Simulation summary

formula  symmetry  case  method  ionisation energy [eV]  experimental value
Ca$_{4}$Ti$_{3}$SnSi$_{4}$O$_{20}$  #2  (11$\bar{2}$) face  DFT-r2SCAN  6.82  -
CuInTeS  #9  (010) face  DFT-r2SCAN  5.00  -
BaZn$_{7}$O$_{8}$  #156  (11$\bar{2}$0) face  DFT-r2SCAN  5.11  -
R-Nb2O5  C2/m  (311) surface  DFT-r2SCAN  8.87  Nb2O5 (phase not stated): ionisation energy = 7.79 eV
Na2Mn3O7  P-1  (1-10) surface  r²SCAN+U  3.22  -
Ag$_{4}$Mn$_{3}$O$_{8}$  #155  (01$\bar{1}$2) face  r²SCAN+U  6.23  -
KLa$_{2}$NbO$_{6}$  #14  (110) face  DFT-r2SCAN  4.47  -
K$_{4}$Fe$_{2}$O$_{5}$  #14  (100) face  DFT-r2SCAN  2.98  -